{"compound": "Ti6Ga2O", "space_group": "Fm-3m", "method": "PBEsol", "cell volume per atom [Å³/atom]": 14.4}
{"compound": "TiV3O6", "space_group": "R3", "method": "r2SCAN", "cell volume per atom [Å³/atom]": 10.2}